Calculated properties

## m-ZrO₂, W_{Zr} center, charge +1, spin 1/2, about C1 symmetry, nucleus: Zr with 7 O at 2.04 to 2.27 Å, 3.33 Å from the atom with the most spin
PBEsol on HSE06 geometries results
remark: not checked against measurements
⁹¹Zr quadrupole coupling constant C_Q: -24.7 MHz